First-principles data

[optB86b-vdW] MgAl2B6 (P6/mmm): formation energy = -0.14 eV/atom
[r2SCAN meta-GGA] Ti2IrB2 (P4/mbm): formation energy = -1.03 eV/atom